Formula & Case & Theory & N–Ge bond length at the defect [Å] \\
\hline
AlN & germanium-nitrogen pair (Ge$_\text{Al}$–N$_\text{i}$), q = -2, point group Cs & HSE06 at r2SCAN's lattice & 1.766 \\